First-principles data

1. Hf3Ge2 (P4/mbm, no. 127), Ta_Hf defect (6-fold site), 16.7% Ta: SCAN DOS within ~0.4 eV of E_F 0.558 states/eV per atom